Simulation summary

formula & case & theory & remark & ΔE$_{ads}$ of the co-adsorbed reactant pair (negative if favorable) [eV] & E(separated products) − E(separated reactants) [eV] & reaction energy before product desorption (relative to isolated reactants) [eV] & E$_{des}$ of the gaseous product [eV] \\
\hline
slab of Si(110) whose top-layer atoms are each capped with one H & etch step (*Si)(*SiH)SiF2 + HF(g) + NH3(g) → (*Si)SiF3 + *SiH2 + NH3(g) (HF breaking the Si-Si chain bond, with NH3 as the proton's relay; once the site has reacted with 1 HF), simulation cell of 1.25 nm² & rev-vdW-DF2//r²SCAN+rVV10 & not checked against measurements & -0.96 & -0.72 & -0.92 & 0.20 \\